* SnGeSi$_{2}$O$_{8}$ [Pmmm]: PBE+D3 volume 9.5 Å³ per atom
* Bi2Se [P-3m1], -0.5% biaxial strain in the (0001) plane: r2SCAN+D3(BJ) volume 30.7 Å³ per atom
* Ga2CuIn [P4/mmm]: MACE-MPA-0 (machine-learned potential) (remark: doubtful: it relaxed to a cell whose proportions differ from the given one's by over 8%) volume 18.7 Å³ per atom
* Hg$_{2}$SeTe [R3m]: r2SCAN volume 32.5 Å³ per atom